crystal  space group  method  remark  ΔH_mix relative to Ti4Ru (R-3m) and Nb4Ru (R-3m) [meV atom⁻¹]
Ti2Nb2Ru  R-3m  GGA-PBEsol  doubtful: the cell and its end members may not have kept one structure  46.90